Calculated properties

SrAl₂Cm₂O₇ (space group I4/mmm, tetragonal) by r2SCAN shifted to the HSE06 gap => long-wavelength refractive index 1.99, high-frequency relative permittivity 3.98, refractive index n (λ = 589 nm) 2.03, long-wavelength birefringence 0.012, birefringence at 589 nm 0.010, Abbe value 47
rubidium promethium plutonium oxide (Rb₂PmPuO₆) (space group Fm3̄m, cubic) by r2SCAN shifted to the HSE06 gap (remark: 4f levels left out) => long-wavelength refractive index 2.14, high-frequency relative permittivity 4.58, refractive index n (λ = 589 nm) 2.27, Abbe value 10, photon energy at which the direct absorption coefficient reaches 1 μm⁻¹ 3.23 eV, calculated energy difference ΔE (absorption onset minus band gap) 0.02 eV
barium calcium copper oxide (BaCaCuO₃) (space group C2/m, monoclinic) by r2SCAN shifted to the HSE06 gap => long-wavelength refractive index 2.19, high-frequency relative permittivity 4.80, refractive index n (λ = 589 nm) 2.36, long-wavelength birefringence 0.636, birefringence at 589 nm 0.949, photon energy at which the direct absorption coefficient reaches 1 μm⁻¹ 3.27 eV
praseodymium uranium sulfide (Pr₂US₅) (space group Pnma, orthorhombic) by r2SCAN shifted to the HSE06 gap => long-wavelength refractive index 2.68, high-frequency relative permittivity 7.16, refractive index n (λ = 589 nm) 2.95, long-wavelength birefringence 0.142, birefringence at 589 nm 0.132, photon energy at which the direct absorption coefficient reaches 1 μm⁻¹ 1.72 eV